First-principles data

With PBEsol+DMFT, we obtain for the Fe3Ta2La (110) surface (P4/mmm) (4.3 Å thick film) a max. long-lived d moment (PM state) of 0.901 μB, a largest instantaneous d-shell moment m_inst of 1.976 μB and an effective mass enhancement of 1.879.
With PBEsol+DMFT, we obtain for Ni4Pd6RuFe (C2/m) a max. long-lived d moment (PM state) of 2.994 μB and a largest instantaneous d-shell moment m_inst of 3.101 μB.
With PBEsol+DMFT, we obtain for a neutral missing B atom (v_B) (site 2 of 4) in Ni5FeB6 (Amm2) (36 atoms per supercell) a max. long-lived d moment (PM state) of 0.792 μB and a largest instantaneous d-shell moment m_inst of 1.849 μB.
With PBEsol+DMFT, we obtain for PdFe6 (C2/m) a max. long-lived d moment (PM state) of 2.110 μB and a largest instantaneous d-shell moment m_inst of 2.520 μB.
Calculations on 2H-MoSe2 (P6_3/mmc) with PBEsol+DMFT yield a max. long-lived d moment (PM state) of 0.000 μB and a largest instantaneous d-shell moment m_inst of 1.756 μB.
With PBEsol+DMFT, we obtain for Fe2Sc3Mg (P4/mmm) a max. long-lived d moment (PM state) of 0.403 μB, a largest instantaneous d-shell moment m_inst of 1.721 μB and an effective mass enhancement of 1.343.
With PBEsol+DMFT, we obtain for an Al-on-Mg substitution (Al_Mg) in Ni2LaMgP2 (P-3m1) (on 1 of 4 sublattice sites) a max. long-lived d moment (PM state) of 0.065 μB and a largest instantaneous d-shell moment m_inst of 0.945 μB.
Calculations on a Ta-on-W substitution (Ta_W) in Ti2WSiC4 (P3m1) (on 1 of 4 sublattice sites) with PBEsol+DMFT yield a max. long-lived d moment (PM state) of 0.067 μB and a largest instantaneous d-shell moment m_inst of 1.493 μB.
Calculations on the Ni5Pt2 (100) surface (C2/m) (7.9 Å thick film) with PBEsol+DMFT yield a max. long-lived d moment (PM state) of 0.738 μB, a largest instantaneous d-shell moment m_inst of 1.064 μB and an effective mass enhancement of 2.724.
Calculations on AlPtCoIr (P4mm) with PBEsol+DMFT yield a max. long-lived d moment (PM state) of 1.539 μB and a largest instantaneous d-shell moment m_inst of 1.891 μB.
Calculations on a Mg-on-Ni substitution (Mg_Ni) in L12 FeNi3 (Pm-3m) (on 1 of 24 sublattice sites) with PBEsol+DMFT yield a max. long-lived d moment (PM state) of 2.500 μB and a largest instantaneous d-shell moment m_inst of 2.725 μB.
Calculations on a neutral missing Sr atom (v_Sr) (site 1 of 2) in Fe2NbSr3O9 (P-3m1) (45 atoms per supercell) with PBEsol+DMFT yield a max. long-lived d moment (PM state) of 3.954 μB and a largest instantaneous d-shell moment m_inst of 4.090 μB.
With PBEsol+DMFT, we obtain for FeZnPO5 (P-1) a max. long-lived d moment (PM state) of 4.708 μB and a largest instantaneous d-shell moment m_inst of 4.735 μB.
With PBEsol+DMFT, we obtain for Ga3NiLa4 (Pmm2) a max. long-lived d moment (PM state) of 0.069 μB and a largest instantaneous d-shell moment m_inst of 1.018 μB.
Calculations on a Mn-on-Ru substitution (Mn_Ru) (next to 3 Al, 1 Co, 7 Cu and 3 Ru) in AlCu4CoRu2 (R3m) (on 1 of 8 sublattice sites) with PBEsol+DMFT yield a max. long-lived d moment (PM state) of 3.412 μB and a largest instantaneous d-shell moment m_inst of 3.582 μB.
Calculations on a vanadium-on-Ta substitution in Mn3CrTa2 (R-3m) (on 1 of 8 sublattice sites) with PBEsol+DMFT yield a max. long-lived d moment (PM state) of 0.858 μB and a largest instantaneous d-shell moment m_inst of 2.193 μB.
With PBEsol+DMFT, we obtain for TiCrAgS4 (P2) a max. long-lived d moment (PM state) of 3.050 μB and a largest instantaneous d-shell moment m_inst of 3.284 μB.
Calculations on a Zr-on-W substitution (Zr_W) (site 1 of 3) in W5Nb2C2N5 (P-6m2) (20% Zr substitution) with PBEsol+DMFT yield a max. long-lived d moment (PM state) of 0.044 μB and a largest instantaneous d-shell moment m_inst of 1.573 μB.
Calculations on the Ni2Fe (001) surface (Cmcm) (3.5 Å thick film) with PBEsol+DMFT yield a max. long-lived d moment (PM state) of 2.773 μB and a largest instantaneous d-shell moment m_inst of 2.897 μB.
With PBEsol+DMFT, we obtain for Co4B6O13 (I-43m) (remark: not the ground state) a max. long-lived d moment (PM state) of 2.865 μB and a largest instantaneous d-shell moment m_inst of 2.888 μB.
Calculations on the (100) surface of ScCo4Sb2 (P42/mnm) (3.6 Å film) with PBEsol+DMFT yield a max. long-lived d moment (PM state) of 1.571 μB, a largest instantaneous d-shell moment m_inst of 1.848 μB and an effective mass enhancement of 4.595.
With PBEsol+DMFT, we obtain for the Mn2GeO4 (010) surface (Pbam) (4.6 Å thick film) (remark: not the ground state) a max. long-lived d moment (PM state) of 4.785 μB and a largest instantaneous d-shell moment m_inst of 4.808 μB.
With PBEsol+DMFT, we obtain for CoFeBaP2 (I-4m2) a max. long-lived d moment (PM state) of 0.180 μB and a largest instantaneous d-shell moment m_inst of 1.716 μB.
Calculations on a Ga-on-Si substitution (Ga_Si) in Mn2LaBSi2 (P4/mmm) (on 1 of 8 sublattice sites) with PBEsol+DMFT yield a max. long-lived d moment (PM state) of 0.745 μB and a largest instantaneous d-shell moment m_inst of 2.006 μB.
With PBEsol+DMFT, we obtain for a Pb-on-Ga substitution (Pb_Ga) (site 1 of 3) in GaFe (R-3m) (on 1 of 13 sublattice sites) a max. long-lived d moment (PM state) of 2.039 μB and a largest instantaneous d-shell moment m_inst of 2.437 μB.
With PBEsol+DMFT, we obtain for Al4AgCo2 (R-3m) a max. long-lived d moment (PM state) of 0.345 μB, a largest instantaneous d-shell moment m_inst of 1.382 μB and an effective mass enhancement of 1.632.
With PBEsol+DMFT, we obtain for the Cu2Pd3W (110) surface (P4/mmm) (5.9 Å thick film) a max. long-lived d moment (PM state) of 0.014 μB, a largest instantaneous d-shell moment m_inst of 0.764 μB and an effective mass enhancement of 1.010.
With PBEsol+DMFT, we obtain for an As-on-O substitution (As_O) (next to 1 Mg and 3 Nb) in Nb6Mg3O11 (P-3m1) (on 1 of 22 sublattice sites) a max. long-lived d moment (PM state) of 0.096 μB and a largest instantaneous d-shell moment m_inst of 1.550 μB.
With PBEsol+DMFT, we obtain for a Pb-on-Al substitution (Pb_Al) in AlMnSi (P4/nmm) (on 1 of 8 sublattice sites) a max. long-lived d moment (PM state) of 2.010 μB and a largest instantaneous d-shell moment m_inst of 2.603 μB.
Calculations on Co4Rh (I4/mmm) with PBEsol+DMFT yield a max. long-lived d moment (PM state) of 0.773 μB, a largest instantaneous d-shell moment m_inst of 1.642 μB and an effective mass enhancement of 2.172.
With PBEsol+DMFT, we obtain for Nb4Ba3O12 (Im-3m) a max. long-lived d moment (PM state) of 0.111 μB and a largest instantaneous d-shell moment m_inst of 1.420 μB.
Calculations on a neutral Ga-on-Cr antisite in Zn2Cr3GaSe8 (R-3m) (28-atom cell) with PBEsol+DMFT (remark: not the ground state) yield a max. long-lived d moment (PM state) of 3.236 μB and a largest instantaneous d-shell moment m_inst of 3.436 μB.